1. CaTeF6 (C2/m): HSE06 elastic Debye temperature 299.4 K
2. YAgSi (No. 187): PBEsol elastic Debye temperature 357.7 K
3. Hf3PbC (No. 63): PBEsol elastic Debye temperature 285.3 K
4. BaCu2TiO3Se (No. 1): PBEsol elastic Debye temperature 223.0 K
5. HfTiMo2N4 (No. 10): PBEsol elastic Debye temperature 710.2 K
6. Zr3Ge3Ta2C2 (No. 69): PET-MAD-S 1.6 (machine-learned potential) elastic Debye temperature 329.1 K